Simulation summary

With optB88-vdW//rev-vdW-DF2, we obtain for HI_ads → H_ads + I_ads on CoSi2(111), Si-terminated (remark: the same calculation in rev-vdW-DF2 missed its lab check; probably too high; no saddle, as the path falls straight to the products) an energy of the proposed path's top above the adsorbed reactant of 0.12 eV and an energy of the proposed path's top relative to the gas-phase reactant of -0.22 eV.